First-principles data

Calculations on Pt on the Cd site (Pt(Cd)) in hawleyite (CdS) with DFT-HSE06 yield a Pt–S nearest-neighbour bond length for charge +1 of 2.39 Å, a magnitude of the Pt displacement from its lattice site for defect charge +1 of 0.03 Å, a Pt–S nearest-neighbour bond length for charge -1 of 2.31 Å and a magnitude of the Pt displacement from its lattice site for defect charge -1 of 0.84 Å.